First-principles data

rev-vdW-DF2 run on atomic P adsorbed on Rh(111) finished: shortest bond from adsorbate P to surface Rh = 2.25 Å